First-principles data

- ScRhTe [F-43m]: SCAN theoretical smallest direct gap 0.393 eV